First-principles data

crystal	space group	system	functional	result
orthorhombic FrKMnF5 (francium potassium manganese fluoride)	Pmmm	applied [001]–[100] shear of +3.6%	HSE06	average distance from each atom to its closest neighbor 2.181 Å; d_min(Fr–first shell) 3.146 Å; maximum distance from Fr to its first-shell neighbors 3.346 Å
wadsleyite (Mg2SiO4)	Imma	(001) in-plane biaxial strain of +3.6%, no out-of-plane cell relaxation	r2SCAN	average distance from each atom to its closest neighbor 1.809 Å; d_min(Si–first shell) 1.656 Å; maximum distance from Si to its first-shell neighbors 1.733 Å